Calculated properties

GaAs (F-43m), ordered alloy with Sb on 1 of 4 As sites, neutral Ga4As3Sb cell of symmetry P-43m, in tension along [111], other stresses relaxed
functional: r2SCAN meta-GGA
min. Ga-As distance at max. stress (neighbors defined at zero strain): 2.49 Å
maximum Ga–As bond length at peak stress (bonds as defined in the unstrained crystal): 2.88 Å
min. Ga-Sb distance at max. stress (neighbors defined at zero strain): 2.62 Å
maximum Ga–Sb bond length at peak stress (bonds as defined in the unstrained crystal): 2.88 Å